Simulation summary

crystal; space group; case; method; result; experimental value
SnSSe; -; two-dimensional structure, +2% biaxial strain in its plane; HSE06@PBE; electron affinity 5.14 eV; -
cuprous oxide; Pn-3m, no. 224; +2.4% biaxial strain in the (001) plane, other dimensions held; MS2; mean electron effective mass 0.96 electron masses; unstrained Cu2O (Pn-3m): electron mass = 1 m_e
SnGeO4; I-4m2; +2.4% uniaxial strain along [001]; DFT-PBE; "lattice constant a 3.889 Å; lattice constant c 10.05 Å; density 5.578 g/cm³; mean distance to the nearest neighbour 1.953 Å; shortest distance from Ge to its first shell of neighbours 1.905 Å; longest distance from Ge to its first shell of neighbours 1.982 Å"; -
Cs6AuCuO2; P-6m2, no. 187; -; PBE+D3(BJ); computed band gap 1.50 eV; -